First-principles data

rev-vdW-DF2 gives a nanosheet of SnBi2Se2Te2 (R3m) (1L nanosheet) (remark: doubtful) an ionisation energy of 4.67 eV.
DFT (PBEsol) predicts that a nanosheet of SnHfPtSe6 has an ionisation energy of 5.53 eV.
HSE06@PBE gives a nanosheet of ordered InSe0.5S0.5 (P6_3mc) (layer count 2) (remark: doubtful) an ionisation energy of 6.48 eV.
DFT (PBEsol) predicts that a (11-20) slab of ordered Mg0.5Hg0.5O (P3m1) (d_slab = 10.1 Å) has an ionisation energy of 6.50 eV.
r2SCAN meta-GGA predicts that a film with its surfaces parallel to the (110) planes of disilicon dinitride oxide (approx. thickness 14 Å, Sb instead of the outermost N) has an ionisation energy of 5.17 eV.
DFT (PBEsol) gives the (010) surface of InGaAlAs3 (Imm2) (8.2 Å film) an ionisation energy of 5.03 eV.
r²SCAN+D3(BJ) gives the (100) surface of tetragonal ZrOS (P4/nmm) (3.6 Å film) an ionisation energy of 6.69 eV.
TPSS gives a (001) slab of rock-salt silver chloride (Fm-3m) (d_slab = 13.6 Å) an ionisation energy of 5.37 eV. In experiments on AgCl (Fm-3m), the ionisation energy is 6 eV (photoemission threshold).
DFT (PBE) predicts that a (110) slab of zinc-blende Si0.5Ge0.5 (7.9 Å slab, dangling bonds saturated with H) has an ionisation energy of 4.62 eV.
r2SCAN meta-GGA predicts that a (110) slab of zinc-blende gallium arsenide (F-43m) (d_slab = 8.1 Å) has an ionisation energy of 5.26 eV. In experiments on it, the ionisation energy is 5.5 eV (zinc blende, single crystal, (110) face, cleaved in UHV).
rev-vdW-DF2 predicts that a sheet of WMoTe4 (Pmmn) (1 layer) has an ionisation energy of 4.97 eV.
PBE+U predicts that a (11-20) slab of O2-lithium cobalt oxide (P6_3mc) (d_slab = 7.0 Å) has an ionisation energy of 4.70 eV.
DFT (PBEsol) gives the (11-20) surface of wurtzite ZnS (P63mc) (5.7 Å film) an ionisation energy of 6.22 eV. Measurements on ZnS (phase not stated) find an ionisation energy of 7.5 eV (photothreshold).
PBEsol+D3(BJ) predicts that the (11-20) surface of CaAl2Ge2 (P-3m1) (4.2 Å film) has an ionisation energy of 4.41 eV.
HSE06 hybrid DFT predicts that a nanosheet of 1T-tin disulfide (1L nanosheet) has an ionisation energy of 7.35 eV. Experiment gives SnS2 (P-3m1) an ionisation energy of 6.44 eV (single crystal, 300 K, slight surface contamination, possible band bending, XPS).
DFT (PBE) predicts that a nanosheet of cadmium iodide has an ionisation energy of 6.41 eV.
DFT (PBEsol) predicts that a (100) slab of beta-NaFeO2-type zinc germanium nitride (d_slab = 5.5 Å) has an ionisation energy of 5.74 eV.
HSE06@PBE predicts that the (110) surface of YAl2N3 (Cmc21) (15.0 Å film) has an ionisation energy of 4.57 eV.
WC gives a nanosheet of Bi2InSbTe6 (remark: doubtful) an ionisation energy of 4.97 eV.
DFT (PBEsol) predicts that a (001) slab of Cs3HF2 (Immm) (d_slab = 6.4 Å) has an ionisation energy of 3.58 eV.
PBE+D3 predicts that the (001) surface of GeSnO4 (P21/c) (7.7 Å film) has an ionisation energy of 7.21 eV.
WC gives a (11-20) slab of ordered Mg0.5Zn0.5O (P3m1) (d_slab = 9.9 Å) an ionisation energy of 5.55 eV.
PBE+D3(BJ) gives a sheet of InSbTe3 (R3m) (1 layer) (remark: doubtful) an ionisation energy of 5.19 eV.
PBE+D3 gives a (11-20) slab of In2NP (P3m1) (d_slab = 7.8 Å) an ionisation energy of 5.36 eV.
MS2 gives a (100) slab of ScNbSi2 (Pmn2_1) (d_slab = 3.7 Å) an ionisation energy of 4.16 eV.
DFT (PBE) predicts that a (11-20) slab of ordered ZnSe0.4Te0.6 (R3m) (d_slab = 4.3 Å) has an ionisation energy of 5.56 eV.
DFT (PBE) predicts that a (100) slab of La4N2Se3 (Pnnm) (d_slab = 7.2 Å) has an ionisation energy of 5.03 eV.
DFT (PBEsol) gives a (001) slab of SnPb2S3 (Immm) (d_slab = 12.4 Å) an ionisation energy of 3.99 eV.
DFT (PBE) predicts that a (10-10) slab of AlIn5N6 (P31m) (d_slab = 5.3 Å) has an ionisation energy of 4.99 eV.
HSEsol predicts that a (11-20) slab of ordered Hg0.5Zn0.5Te (P3m1) (d_slab = 6.8 Å) has an ionisation energy of 5.90 eV.
r2SCAN meta-GGA gives a (110) slab of zinc-blende indium antimonide (d_slab = 13.7 Å) an ionisation energy of 4.74 eV. When the (110) surface of InSb (F-43m) is measured, the ionisation energy is 4.77 eV (single crystal, (110) face, photoelectric threshold).
DFT (PBEsol) predicts that a sheet of Na2ReI6 has an ionisation energy of 6.02 eV.